DFT results

According to r2SCAN, an O atom (bonded to 3 In and 1 Zn; 2.70 Å from the defect) at interstitial H (charge -1; as a hydroxyl; nearest metals In at 2.6 Å, Zn at 2.6 Å, In at 2.7 Å, In at 2.8 Å and Zn at 2.9 Å) in a-In–Ga–Zn–O with cation ratio In:Ga:Zn = 10:1:1 (remark: such values missed their lab check; a learned potential made the glass; it may ionize in a larger cell; metals trap two of the electrons, and in HSE06 such forms are almost never as stable as charge +1) has a quadrupole coupling C_Q of ¹⁷O of -2.09 MHz and a field-gradient asymmetry η of 0.13.
At the LAK on r2SCAN geometries level, an O atom (bonded to 2 In and 1 Ga at 1.80 to 2.16 Å) in InGaZnO4 (amorphous, low density, 5.53 g/cm³) (quenched sample no. 5, free of defects) (remark: such values missed their lab check; a learned potential made the glass) shows a quadrupole coupling C_Q of ¹⁷O of 4.52 MHz.
At the r2SCAN level, an O atom (bonded to 2 Ga and 1 Zn; to 3 Ga and 1 Zn without the defect; 2.90 Å from the defect) at interstitial H (charge -1; as a hydroxyl; nearest metals Zn at 2.2 Å, Ga at 2.5 Å, Ga at 2.7 Å, In at 2.8 Å and Ga at 3.0 Å) in a-In–Ga–Zn–O with cation ratio In:Ga:Zn = 1:3:2 (remark: such values missed their lab check; a learned potential made the glass; it may ionize in a larger cell; metals trap two of the electrons, and in HSE06 such forms are almost never as stable as charge +1; includes a lasting rearrangement of the glass; the sign means little, as η is near 1) shows a quadrupole coupling C_Q of ¹⁷O of 4.09 MHz and a field-gradient asymmetry η of 0.95.
At the r2SCAN level, an O atom (bonded to 2 Ga and 1 Zn; 3.12 Å from the defect) at an O vacancy (charge +2; the missing O was bonded to 1 Ga and 2 Zn; nearest metals Zn at 1.9 Å, Ga at 2.4 Å, Zn at 2.5 Å, Ga at 2.8 Å and Zn at 3.6 Å) in a-In–Ga–Zn–O with cation ratio In:Ga:Zn = 1:3:6 (remark: such values missed their lab check; a learned potential made the glass) shows a quadrupole coupling C_Q of ¹⁷O of 4.86 MHz and a field-gradient asymmetry η of 0.16.
According to HSE06 on r2SCAN geometries, an O atom (bonded to 2 Ga and 1 Zn; 2.87 Å from the defect) at an O vacancy holding one H (charge +1; as H on metal; the missing O was bonded to 2 Ga and 1 Zn; nearest metals Ga at 1.8 Å, Ga at 2.1 Å, Ga at 3.2 Å, Zn at 3.4 Å and Zn at 3.4 Å) in a-In–Ga–Zn–O with cation ratio In:Ga:Zn = 1:1:2 (remark: such values missed their lab check; a learned potential made the glass; includes a lasting rearrangement of the glass) has a quadrupole coupling C_Q of ¹⁷O of -4.74 MHz.
At the LAK on r2SCAN geometries level, an O atom (bonded to 2 In and 1 Zn; 2.96 Å from the defect) at an O vacancy (charge 0; the missing O was bonded to 3 In and 1 Zn; nearest metals In at 1.7 Å, In at 2.1 Å, Zn at 2.3 Å, In at 2.4 Å and Zn at 3.3 Å) in a-In–Ga–Zn–O with cation ratio In:Ga:Zn = 4:1:1 (remark: such values missed their lab check; a learned potential made the glass; it may ionize in a larger cell) shows a quadrupole coupling C_Q of ¹⁷O of 3.94 MHz.
At the r2SCAN level, an O atom (bonded to 4 In; 2.81 Å from the defect) at interstitial H (charge -1; as H on metal; nearest metals In at 1.8 Å, In at 2.2 Å, Ga at 2.9 Å, In at 3.0 Å and Zn at 3.7 Å) in a-In–Ga–Zn–O with cation ratio In:Ga:Zn = 3:1:1 (remark: such values missed their lab check; a learned potential made the glass; usually not the lowest form at this charge; includes a lasting rearrangement of the glass) shows a quadrupole coupling C_Q of ¹⁷O of 3.98 MHz and a field-gradient asymmetry η of 0.66.
At the HSE06 on r2SCAN geometries level, an O atom (bonded to 2 In and 1 Ga; 2.87 Å from the defect) at an O vacancy holding two H (charge 0; as two H on metals; the missing O was bonded to 2 In and 1 Ga; nearest metals Ga at 1.9 Å, In at 2.1 Å, In at 2.2 Å, Ga at 3.6 Å and In at 3.7 Å) in indium gallium oxide (amorphous, 1 In per 1 Ga) (remark: such values missed their lab check; a learned potential made the glass) shows a quadrupole coupling C_Q of ¹⁷O of 5.39 MHz.
At the r2SCAN level, an O atom (bonded to 2 In and 1 Zn; 2.79 Å from the defect) at an O vacancy (charge +2; the missing O was bonded to 2 In and 2 Zn; nearest metals Zn at 2.3 Å, In at 2.5 Å, Zn at 2.6 Å, In at 3.1 Å and In at 3.3 Å) in a-In–Ga–Zn–O with cation ratio In:Ga:Zn = 4:2:3 (remark: such values missed their lab check; a learned potential made the glass) shows a quadrupole coupling C_Q of ¹⁷O of 6.12 MHz and a field-gradient asymmetry η of 0.19.
According to HSE06 on r2SCAN geometries, an O atom (bonded to 3 Ga at 1.80 to 1.96 Å) in amorphous Ga2O3 (defect-free, quenched sample 2) (remark: such values missed their lab check; a learned potential made the glass) has a quadrupole coupling C_Q of ¹⁷O of 5.22 MHz.
According to LAK on r2SCAN geometries, an O atom (of a hydroxyl; neighbours Ga at 1.96 Å (which has 5 O), In at 2.37 Å (5 O), In at 2.40 Å (6 O); H at 0.976 Å; 0.98 Å from the defect) at interstitial H (charge +1; as a hydroxyl; nearest metals Ga at 2.4 Å, In at 2.6 Å, In at 2.7 Å, In at 3.0 Å and Ga at 3.3 Å) in a-In–Ga–Zn–O with cation ratio In:Ga:Zn = 2:2:1 (remark: such values missed their lab check; a learned potential made the glass; includes a lasting rearrangement of the glass) has a quadrupole coupling C_Q of ¹⁷O of 5.55 MHz and a field-gradient asymmetry η of 0.86.
According to LAK on r2SCAN geometries, an O atom (bonded to 3 In and 1 Ga; 2.62 Å from the defect) at interstitial H (charge +1; as a hydroxyl; nearest metals Zn at 2.2 Å, Ga at 2.4 Å, Zn at 2.4 Å, In at 2.6 Å and In at 2.8 Å) in a-In–Ga–Zn–O with cation ratio In:Ga:Zn = 2:1:1 (remark: such values missed their lab check; a learned potential made the glass) has a quadrupole coupling C_Q of ¹⁷O of -1.95 MHz.
According to LAK on r2SCAN geometries, an O atom (bonded to 1 Ga and 2 Zn; 2.86 Å from the defect) at an O vacancy holding one H (charge +1; as H on metal; the missing O was bonded to 1 Ga and 2 Zn; nearest metals Ga at 1.9 Å, Zn at 2.0 Å, Zn at 2.6 Å, Zn at 2.8 Å and Zn at 2.9 Å) in gallium zinc oxide (amorphous, 1 Ga per 5 Zn) (remark: such values missed their lab check; a learned potential made the glass; includes a lasting rearrangement of the glass) has a quadrupole coupling C_Q of ¹⁷O of 3.48 MHz.
At the r2SCAN level, an O atom (bonded to 3 Ga at 1.84 to 1.95 Å) in gallium zinc oxide (amorphous, 5 Ga per 1 Zn) (quenched sample no. 1, free of defects) (remark: such values missed their lab check; a learned potential made the glass) shows a quadrupole coupling C_Q of ¹⁷O of 5.25 MHz and a field-gradient asymmetry η of 0.86.
At the r2SCAN level, an O atom (bonded to 1 Ga and 3 Zn at 1.84 to 2.14 Å) in gallium zinc oxide (amorphous, 1 Ga per 1 Zn) (quenched sample no. 2, free of defects) (remark: such values missed their lab check; a learned potential made the glass) shows a quadrupole coupling C_Q of ¹⁷O of 2.49 MHz and a field-gradient asymmetry η of 0.79.
According to r2SCAN, an O atom (bonded to 3 In and 1 Zn; 2.93 Å from the defect) at an O vacancy (charge 0; the missing O was bonded to 4 In; nearest metals In at 2.1 Å, In at 2.2 Å, In at 2.6 Å, In at 2.7 Å and Zn at 3.3 Å) in indium zinc oxide (amorphous, 5 In per 1 Zn) (remark: such values missed their lab check; a learned potential made the glass; the structure isn't a minimum in HSE06) has a quadrupole coupling C_Q of ¹⁷O of 2.89 MHz and a field-gradient asymmetry η of 0.60.
At the HSE06 on r2SCAN geometries level, an O atom (bonded to 4 In; 2.86 Å from the defect) at an O vacancy holding two H (charge +2; as one H on metal and a hydroxyl; the missing O was bonded to 2 In and 2 Ga; nearest metals Ga at 2.0 Å, In at 2.2 Å, Ga at 2.2 Å, In at 2.7 Å and Ga at 3.4 Å) in indium gallium oxide (amorphous, 3 In per 1 Ga) (remark: such values missed their lab check; a learned potential made the glass) shows a quadrupole coupling C_Q of ¹⁷O of -2.87 MHz.
According to r2SCAN, an O atom (bonded to 4 Zn; to 5 Zn without the defect; 3.97 Å from the defect) at interstitial H (charge -1; as a hydroxyl; nearest metals Zn at 2.3 Å, Zn at 2.3 Å, Zn at 2.6 Å, Zn at 2.7 Å and Zn at 2.9 Å) in amorphous In-Zn oxide (In:Zn = 1:5) (remark: such values missed their lab check; a learned potential made the glass; it may ionize in a larger cell; metals trap two of the electrons, and in HSE06 such forms are almost never as stable as charge +1) has a quadrupole coupling C_Q of ¹⁷O of 2.27 MHz and a field-gradient asymmetry η of 0.81.
At the LAK on r2SCAN geometries level, an O atom (bonded to 1 In, 1 Ga and 2 Zn; 3.22 Å from the defect) at an O vacancy (charge 0; the missing O was bonded to 1 Ga and 2 Zn; nearest metals Ga at 1.5 Å, Zn at 1.7 Å, Zn at 1.7 Å, Zn at 3.4 Å and Zn at 3.4 Å) in a-In–Ga–Zn–O with cation ratio In:Ga:Zn = 1:1:4 (remark: such values missed their lab check; a learned potential made the glass) shows a quadrupole coupling C_Q of ¹⁷O of -2.27 MHz.
At the LAK on r2SCAN geometries level, an O atom (neighbours Zn at 1.99 Å (which has 4 O), Zn at 1.99 Å (4 O), Zn at 2.08 Å (4 O), In at 2.08 Å (4 O); 2.57 Å from the defect) at interstitial H (charge -1; as H on metal; nearest metals Zn at 1.7 Å, Zn at 1.7 Å, Zn at 2.6 Å, In at 3.0 Å and Zn at 3.1 Å) in indium zinc oxide (amorphous, 1 In per 3 Zn) (remark: such values missed their lab check; a learned potential made the glass; usually not the lowest form at this charge; includes a lasting rearrangement of the glass) shows a quadrupole coupling C_Q of ¹⁷O of -1.69 MHz and a field-gradient asymmetry η of 0.22.
At the r2SCAN level, an O atom (bonded to 4 In; to 3 In without the defect; 2.89 Å from the defect) at interstitial H (charge -1; as H on metal; nearest metals In at 1.7 Å, In at 2.0 Å, In at 3.0 Å, In at 3.1 Å and In at 3.1 Å) in amorphous In2O3 (remark: such values missed their lab check; a learned potential made the glass; usually not the lowest form at this charge; includes a lasting rearrangement of the glass; the sign means little, as η is near 1) shows a quadrupole coupling C_Q of ¹⁷O of -2.00 MHz and a field-gradient asymmetry η of 0.92.